First-principles data

BaSc2S3 (P-3m1), In substituting for Sc, 1 in 8 by GGA-PBEsol -> substitution energy E_sub 3.76 eV